First-principles data

Task: estimate the r2SCAN meta-GGA result for trigonal MoHf2C3 (molybdenum hafnium carbide) (space group P3m1).
Answer: heat of formation -0.19 eV/atom

Q: What does rVV10 give for tetragonal AuZn2AlTe4 (gold zinc aluminum telluride) (space group I-42m)?
A: The atomic volume is 30.7 Å³/atom.